a fit to the RPA's screening (on r²SCAN's bands) run on SrGa2(SeO3)4 in P-1 finished: screening parameter = 1.35 Å⁻¹
a fit to the RPA's screening (on r²SCAN's bands) run on Li3Cu2Al5S10 in I-42d finished: screening parameter = 1.24 Å⁻¹
a fit to the RPA's screening (on r²SCAN's bands) run on Sr5Ta4O15 in P-3m1 finished: screening parameter = 1.41 Å⁻¹
a fit to the RPA's screening (on r²SCAN's bands) run on silicon carbide (SiC) in Cmc21 finished: screening parameter = 1.41 Å⁻¹